Calculated properties

[transition-state theory on ωB97M-V//r²SCAN+rVV10 (no better than guessing on published processes)] Si0.5Ge0.5(100)-(2×1), with one H on each dimer atom versus amorphous SiO2 with 4.1 OH per nm², initial uptake of HfCl4 after the inhibitor (dimethylamino)trimethylsilane (100 Pa; a layer with a one-molecule gap in each cell wherever it stays), precursor partial pressure 10 Pa (remark: r2SCAN+rVV10 missed its lab check on sticking probabilities; first steps on ideal surfaces, not a film's selectivity; one patch of a glass that a learned potential made; the limits are for a further step that takes 1 s or no time; the slab has a lower form; this approach missed its lab check on selectivity; uptake on SiO2 may be too high): lower limit of log10 of the uptake rate on H-terminated SiGe over that on SiO2 (150 °C) = -14.7, lower limit of log10 of the uptake rate on H-terminated SiGe over that on SiO2 (250 °C) = -11.7, upper limit of log10 of the uptake rate on H-terminated SiGe over that on SiO2 (150 °C) = -11.2, upper limit of log10 of the uptake rate on H-terminated SiGe over that on SiO2 (250 °C) = -9.0